| compound | space group | system | theory | remark | result |
|---|---|---|---|---|---|
| Pd2In | No. 160 | - | DFT-PBEsol | - | compression modulus 138 GPa |
| CsRb2InBr3Cl | Pm | - | r²SCAN+rVV10 | - | formation energy -1.83 eV/atom |
| lithium hydrogen selenide (LiHSe) | No. 40 | - | PET-OMAD-S (machine-learned potential) | doubtful: it relaxed to a cell whose proportions differ from the given one's by over 8% | formation energy -0.64 eV/atom |
| CsRbInGaO4 | No. 82 | at 9 GPa | DFT-r2SCAN | - | ΔV/V0 -12.36 % |
| Li2TlPO4 | No. 121 | -1.5% uniaxial strain along [100], other dimensions held | PET-MAD-S 1.6 (machine-learned potential) | - | lowest Γ-point phonon frequency excluding acoustic modes (imaginary reported as negative) 49.24 cm⁻¹ |
| Sr2MgZnN | No. 123 | - | DFT-HSE06 | without LO-TO splitting | ω_max(Γ) 523 cm⁻¹ |
| TaNbV2O10 | No. 38 | - | PET-OMat-S (machine-learned potential) | - | average volume per atom 16.2 Å3/atom |
| AgTaCl6 | R-3 | +1.5% biaxial strain in the (0001) plane | BEEF-vdW | - | strain energy per atom 0.550 meV atom⁻¹; average in-plane stress (tensile positive) 0.391 GPa |